At the SCAN level, a (010)-oriented surface of AlGa$_{2}$PAs$_{2}$ (Cm) (thickness t = 7.9 Å) shows an ionization potential (IP) of 5.46 eV.
At the PBEsol level, a (100) thin film of nickel monosilicide (about 10 Å thick, with aluminum in place of the outermost silicon) shows a mean nearest-neighbour distance of 2.278 angstrom, a thickness excluding van der Waals radii of 9.374 angstrom and a separation between a replacement atom and the closest atom in the rest of the thin film of 2.334 angstrom.
At the PBEsol level, a (11-20)-oriented surface of ordered AlP$_{0.5}$Sb$_{0.5}$ (R3m) (thickness t = 8.3 Å) (remark: doubtful: it includes the strain energy of another functional's geometry) shows a surface energy per unit area of 0.64 J/m^2.
According to PBEsol, SnTiCa$_{2}$O$_{6}$ (R3) has an isotropic shear modulus μ (Hill approximation) of 59.21 GPa, an E$_{VRH}$ of 155.5 GPa, a highest Γ-point phonon frequency of the simulation cell of 645.5 1/cm, an E$_{mix}$ (ref. CaTiO$_{3}$ and CaSnO$_{3}$, both R-3) of 26.80 meV per atom, a ν (Hill average) of 0.313 and a polycrystalline P-wave velocity of 6.966 km/s.